First-principles data

Compound  Space group  Functional  Remark  Formation energy [eV/atom]  experiment
InGaPSb  Cm  r²SCAN  doubtful: it includes the strain energy of another functional's geometry  -0.29  -
In<sub>2</sub>Ga<sub>3</sub>ScN<sub>6</sub>  P3m1  PET-OMAD-S (machine-learned potential)  -  -0.54  -
Pt<sub>3</sub>Mg<sub>3</sub>Sn<sub>2</sub>  Pmm2  GGA-PBE  -  -0.51  -
CGeSi4  Imm2  r²SCAN  doubtful: it includes the strain energy of another functional's geometry  0.27  -
ScAgTi<sub>2</sub>O<sub>6</sub>  I-42m  GGA-PBE  doubtful: it includes the strain energy of another functional's geometry  -2.52  -
ordered Mg<sub>0.4</sub>Zn<sub>0.6</sub>O  R3m  r²SCAN  doubtful: it includes the strain energy of another functional's geometry  -2.15  -
YInGa2N4  I-4  GGA-PBEsol  -  -0.64  -
CaCdC2O6  R-3  GGA-PBEsol  -  -1.87  -
Hg<sub>6</sub>S<sub>5</sub>Se  P3m1  LAK  doubtful: it includes the strain energy of another functional's geometry  -0.04  -
ZrTi<sub>2</sub>Cr<sub>2</sub>N<sub>5</sub>  R3m  PET-OMat-S (machine-learned potential)  -  -1.23  -
AsGa<sub>2</sub>AlN<sub>4</sub>  Pm  DFT-LDA  doubtful: it includes the strain energy of another functional's geometry  -0.57  -
SmLaRh2Ni2  Imm2  GGA-PBEsol  -  -0.50  -
CaLaNi<sub>2</sub>S<sub>6</sub>  Fm-3m  GGA-PBEsol  -  -0.92  -
Cd3S2Se  P-3m1  DFT-LDA  -  -0.54  -
IrNiCu  Fmm2  r²SCAN  doubtful: it includes the strain energy of another functional's geometry  0.21  -
ordered Sn<sub>0.5</sub>Si<sub>0.5</sub>O<sub>2</sub>  Cmmm  r2SCAN+rVV10  doubtful: it includes the strain energy of another functional's geometry  -2.38  -
TaTi<sub>7</sub>Si<sub>8</sub>  Pmmm  GGA-PBEsol  -  -0.57  -
MgNiF<sub>4</sub>  Cmmm  LAK  doubtful: it includes the strain energy of another functional's geometry  -3.26  -
tin diselenide (SnSe<sub>2</sub>)  I4/m  GGA-PBEsol  -  -0.24  SnSe2 (P-3m1): formation enthalpy -125 kJ/mol (298 K)
Sc<sub>4</sub>AlInN<sub>6</sub>  Pm  GGA-PBEsol  -  -1.49  -
V<sub>4</sub>Fe<sub>2</sub>O<sub>9</sub>F<sub>3</sub>  P1  PBE+U  -  -2.40  -
Bi<sub>3</sub>Sb<sub>2</sub>Te<sub>5</sub>  R-3m  GGA-PBEsol  -  -0.05  -
Cu2Ga2HfSnO8  Imm2  SevenNet-l3i5 (machine-learned potential)  -  -1.60  -
ordered Ba<sub>0.5</sub>Sr<sub>0.5</sub>Au<sub>5</sub>  P6/mmm  DFT-LDA  doubtful: it includes the strain energy of another functional's geometry  -0.44  -